Simulation summary

Calculations on MnNi2 [#65] with r2SCAN yield a self-consistent r2SCAN anisotropy field of 0.4 T, a dimensionless magnetic hardness calculated self-consistently with r²SCAN of 0.33, a theoretical limit of the maximum energy product (self-consistent r2SCAN) of 366 kJ/m³ and a magnetization μ_0M (r2SCAN) of 1.65 T.